DFT results

According to r²SCAN ΔSCF on r²SCAN+rVV10 geometries, a C atom (bonded to H and 2 C) of intact adsorbed acetylacetone (enol) on 0.25 ML O(hcp)/Ru(0001)-(2×2) (coverage 0.99 per nm²) (remark: its lab check passed, but had no case like this) has a C 1s core-electron binding energy (CEBE) from EF on a scale anchored to one measured line of 284.35 eV.
At the PBE0-D3(BJ)//ωB97X-D3(BJ) level, the electron-induced dipolar dissociation of gaseous Ge(NH2)2 into Ge(NH2)⁺ and NH2⁻ (remark: not checked against measurements) shows an Eth (thermochemical, 0 K) of 9.85 eV.